Simulation summary

Q: What does r2SCAN with HSE06 band edges give for a nitrogen vacancy defect (v_N) in lithium cyanamide [I4/mmm]?
A: The donor level (0/+) above Ev is 3.67 eV, the donor level (0/+) below Ec is 1.23 eV, the acceptor level (-/0) above Ev is 4.71 eV and the acceptor level (-/0) below Ec is 0.18 eV.